hydroxylated monoclinic HfO₂(1̄11) surface with 2.3 terminal and 2.3 bridging OH groups per nm², reaction O-H* + MoCl5 → O-MoCl4* + HCl (with that O pulled off the surface), 1.31 nm² supercell
functional: rev-vdW-DF2//r2SCAN+rVV10
remark: r2SCAN+rVV10 missed its lab check on barriers; a lower path may exist; includes a rearrangement of the surface; other bonds change too
activation barrier (from the adsorbed state): 1.29 eV